Co6WTa [P-6m2, #187], -0.75% (0001) biaxial strain / MACE-MPA-0 (machine-learned potential) / E(ε) − E(0): 2.011 meV per atom / mean in-plane stress σ∥ (positive = tensile): -3.642 GPa
L1₂-ordered AgPt3, +0.5% (110) biaxial strain / PBEsol / lowest ω_opt(Γ) (< 0 if imaginary): 122.9 cm-1
Na2O [Fm-3m] / PBE / lowest ω_opt(Γ) (< 0 if imaginary): 231.1 cm-1 / mean electronic dielectric constant ε∞: 3.244 / mean long-wavelength refractive index: 1.801 / birefringence Δn (ne − no): 0.000
ordered Zr0.5Ti0.5O2 [Cmmm, #65], +3% [001] uniaxial strain, lateral dimensions fixed / LDA / ⟨dNN⟩: 1.990 Å / shortest Zr–neighbor distance in the first coordination shell: 2.085 Å / longest Zr bond length in the first coordination shell: 2.094 Å
CdAuSi8 [Cmmm, #65] / PBEsol / calculated energy band gap: 0.00 eV
MnAsTe3 [C2/m, #12] / LDA / average volume per atom: 26.3 Å^3/atom
rutile-type beryllium difluoride [P4_2/mnm, #136] / GW (G0W0 from PBE) / calculated energy band gap: 13.24 eV
Au4NF [I-4m2] / PBEsol / formation enthalpy: 0.46 eV atom⁻¹
Ca3AsSb [Pm-3m], +2.4% uniaxial strain along [110] / vdW-DF-C09 / E(ε) − E(0): 2.984 meV per atom / uniaxial stress (tension positive): 1.252 GPa
Sb2Te3 (diantimony tritelluride), freestanding sheet, -0.5% equibiaxial in-plane strain / LDA / EA: 4.36 eV
AcCl3 (actinium(III) chloride) [P6_3/m, #176], cell parameters taken from AcBr3 / r2SCAN+D4 / εs: 9.9
ZrCS [C2/m, #12] / r2SCAN / calculated energy band gap: 0.00 eV